Simulation summary

HSE06 hybrid DFT run on Si dangling bond back-bonded to three Si atoms near the HfO2/Si(001) interface, 0.7 Å into the Si from interface 2, the lower (001) face of Si against HfO2, total charge -1, reaction: Si-H + H in a bond of the channel → bare Si + H2 (remark: one path at one site in one model; the atom ends bonded to another, not bare; only one step of a longer route, starting from an intermediate; the products have a lower arrangement; this method missed its lab check) finished: energy of the final state relative to the neutral dangling bond alone, H2 in the gas and an electron at the conduction edge of Si = -0.72 eV